Computed values

rev-vdW-DF2 run on HCl + O → OH + Cl (all species adsorbed on Si-terminated IrSi(011), unit cell with b < a < c) (remark: not checked against measurements) finished: reaction energy (each species adsorbed separately) = -2.46 eV
rev-vdW-DF2 run on the reaction Mo(CH2CHCH2)* → Mo(CH2CCH2)* + H* on Mo(321) (remark: this method puts whole depositions too far uphill) finished: reaction energy (each species adsorbed separately) = -0.15 eV
HSE06-D3(BJ)//r2SCAN+rVV10 run on monoclinic ZrO2(-111), hydroxylated (4.5 bridging OH per nm²), reaction O-[C5H13O2Si]* + Hf(NMe2)4 → O-Hf(NMe2)3* + [C5H13O2Si]NMe2* (Hf(NMe2)4 = tetrakis(dimethylamido)hafnium) at a full inhibitor layer of trimethoxy(propyl)silane (bound by Si(nPr)(OMe)3 + H* → SiC5H13O2* + CH4O; 2.3 per nm²), less one molecule per cell,, 1.33 nm² periodic slab model (remark: not checked against measurements) finished: reaction energy (from the separated reactants to the adsorbed products) = -0.19 eV
rev-vdW-DF2 run on CH2NC(CH3)NCH* → CHNC(CH3)NCH* + H* on Al/Co-terminated CoAl(110) (remark: not checked against measurements) finished: reaction energy (each species adsorbed separately) = -0.34 eV